Calculated properties

Calculations on gaseous Mo(CO)3(NH3)⁺ (doublet, cation of: amminetricarbonylmolybdenum) with B2GP-PLYP-D3(BJ)//ωB97X-D3(BJ) yield an electronic energy of the quartet relative to the doublet of 0.56 eV.

With r2SCAN-D4//ωB97X-D3(BJ), we obtain for gaseous ZrClI⁻ (doublet, anion of: chloroiodozirconium) (remark: a ground state's spin is unsure) an electronic energy of the quartet relative to the doublet of -0.03 eV.

With B2GP-PLYP-D3(BJ)//ωB97X-D3(BJ), we obtain for gaseous Rh(OMe)⁻ (doublet, anion of: methoxorhodium) (remark: a ground state's spin is unsure) an electronic energy of the quartet relative to the doublet of -0.04 eV.

With PBE0-D3(BJ)//ωB97X-D3(BJ), we obtain for gaseous RuS3⁻ (doublet, anion of: ruthenium trisulfide) an electronic energy of the quartet relative to the doublet of 0.09 eV.

With B2GP-PLYP-D3(BJ)//ωB97X-D3(BJ), we obtain for gaseous VI3⁺ (doublet, cation of: vanadium triiodide) (remark: spin-contaminated) an electronic energy of the quartet relative to the doublet of 1.34 eV.

With ωB97M-V//ωB97X-D3(BJ), we obtain for gaseous MoCpCl(CO)⁺ (doublet, cation of: carbonylchloro(cyclopentadienyl)molybdenum) (remark: a ground state's spin is unsure) an electronic energy of the quartet relative to the doublet of 0.14 eV.

Calculations on gaseous FeCpH(CO)⁻ (doublet, anion of: carbonyl(cyclopentadienyl)hydridoiron) with PBE0-D3(BJ)//ωB97X-D3(BJ) yield an electronic energy of the quartet relative to the doublet of 0.33 eV.

With B2GP-PLYP-D3(BJ)//ωB97X-D3(BJ), we obtain for gaseous PtI2⁺ (doublet, cation of: platinum diiodide) (remark: the ion may have a lower form) an electronic energy of the quartet relative to the doublet of 0.64 eV.

With ωB97M-V//ωB97X-D3(BJ), we obtain for gaseous Co(allyl)⁺ (doublet, cation of: (allyl)cobalt) (remark: spin-contaminated) an electronic energy of the quartet relative to the doublet of 0.29 eV.

Calculations on gaseous La(iPr-fmd)⁻ (doublet, anion of: (N,N'-diisopropylformamidinato)lanthanum) with ωB97M-V//ωB97X-D3(BJ) yield an electronic energy of the quartet relative to the doublet of 0.60 eV.

With B2GP-PLYP-D3(BJ)//ωB97X-D3(BJ), we obtain for gaseous Mo(allyl)(CO) (name: (allyl)(carbonyl)molybdenum) (remark: a ground state's spin is unsure; spin-contaminated) an electronic energy of the quartet relative to the doublet of 0.17 eV and an electronic energy of the sextet relative to the doublet of 0.59 eV.

With r2SCAN-D4//ωB97X-D3(BJ), we obtain for gaseous MoCp2Br2⁻ (doublet, in loosely held pieces, anion of: dibromobis(cyclopentadienyl)molybdenum) an electronic energy of the quartet relative to the doublet of 0.33 eV.

Calculations on gaseous Zr(NMe2) (name: (dimethylamido)zirconium) with B2GP-PLYP-D3(BJ)//ωB97X-D3(BJ) (remark: a ground state's spin is unsure) yield an electronic energy of the quartet relative to the doublet of 0.33 eV.

With r2SCAN-D4//ωB97X-D3(BJ), we obtain for gaseous WOI2⁻ (doublet, anion of: diiodooxotungsten) an electronic energy of the quartet relative to the doublet of 0.19 eV.

With PBE0-D3(BJ)//ωB97X-D3(BJ), we obtain for gaseous MoOCl(NH2)⁻ (doublet, anion of: amidochlorooxomolybdenum) an electronic energy of the quartet relative to the doublet of 0.13 eV.

With r2SCAN-D4//ωB97X-D3(BJ), we obtain for gaseous IrCp(NH3)⁻ (doublet, rearranged, anion of: ammine(cyclopentadienyl)iridium) an electronic energy of the quartet relative to the doublet of 0.38 eV.

Calculations on gaseous Mo(CO)2(NH3)⁻ (doublet, anion of: amminedicarbonylmolybdenum) with PBE0-D3(BJ)//ωB97X-D3(BJ) yield an electronic energy of the quartet relative to the doublet of 0.17 eV.

With r2SCAN-D4//ωB97X-D3(BJ), we obtain for gaseous Hf(MeCp)(NMe2)⁻ (doublet, anion of: (dimethylamido)(methylcyclopentadienyl)hafnium) an electronic energy of the quartet relative to the doublet of 0.23 eV.

With PBE0-D3(BJ)//ωB97X-D3(BJ), we obtain for gaseous Mo(CO)(NO) (name: carbonyl(nitrosyl)molybdenum) (remark: the quartet is spin-contaminated, so the true gap may differ much; a ground state's spin is unsure) an electronic energy of the quartet relative to the doublet of 0.10 eV.

Calculations on gaseous Mo(PhEt)(CO)⁻ (doublet, anion of: carbonyl(ethylbenzene)molybdenum) with B2GP-PLYP-D3(BJ)//ωB97X-D3(BJ) yield an electronic energy of the quartet relative to the doublet of 0.56 eV.

With ωB97M-V//ωB97X-D3(BJ), we obtain for gaseous W(OMe)4⁻ (doublet, anion of: tetramethoxotungsten) an electronic energy of the quartet relative to the doublet of 0.44 eV.

Calculations on gaseous TiCl(OEt)⁻ (doublet, anion of: chloro(ethoxo)titanium) with B2GP-PLYP-D3(BJ)//ωB97X-D3(BJ) (remark: spin-contaminated) yield an electronic energy of the quartet relative to the doublet of 0.41 eV.

Calculations on gaseous Ru(dmpd) (name: (2,4-dimethylpentadienyl)ruthenium) with ωB97M-V//ωB97X-D3(BJ) yield an electronic energy of the quartet relative to the doublet of 0.32 eV.

Calculations on gaseous MoCp(CO)(NO)⁺ (doublet, cation of: carbonyl(cyclopentadienyl)(nitrosyl)molybdenum) with r2SCAN-D4//ωB97X-D3(BJ) yield an electronic energy of the quartet relative to the doublet of 0.62 eV.